We ran DFT-HSE06 on the (100) surface of Zr4NiGe (I422) (9.7 Å film) and found that its DOS within ~0.2 eV of EF is 0.884 states/eV per atom.

When a (010) slab of Y2Au (Pnma, no. 62) (t_film = 14.7 Å) is calculated with DFT-PBEsol, the DOS within ~0.2 eV of EF is 1.055 states/eV per atom.